The band of the Si-B stretch of BH2 bonded to Si (one mode per cell) at the reacting site after the step BH3(g) → BH2* + H* (at two neighbouring top atoms (bare Si and bare Si)) on otherwise H-covered Si(111) (1.2 nm² cell) was studied in r2SCAN+rVV10 (remark: the product may have lower forms), where its ω$_{harm}$ equals 657 cm⁻¹ and its harmonic band position after H → D exchange equals 613 cm⁻¹.